DFT results

## hydroxylated α-Al₂O₃(0001) surface with 15.3 bridging OH groups per nm², F atom (in a molecule with no bond to the surface; bonded to Cl; accepting 2 H bonds from O; one of 2 alike) of intact adsorbed ClF3, coverage 0.73 × 10¹⁴ cm⁻²
r²SCAN ΔSCF on r²SCAN+rVV10 geometries results
remark: not checked against measurements
initial-state part of the F 1s shift (relative to F bonded to Cl in gaseous ClF3, F-Cl 1.71 Å): -1.28 eV

## clean m-HfO₂(-111), F atom (bonded to Xe) of intact adsorbed XeF2, coverage 0.76 × 10¹⁴ cm⁻²
r²SCAN ΔSCF on r²SCAN+rVV10 geometries results
remark: not checked against measurements; at best metastable, as a reacted form is lower
initial-state part of the F 1s shift (relative to F bonded to Xe in gaseous XeF2): 1.37 eV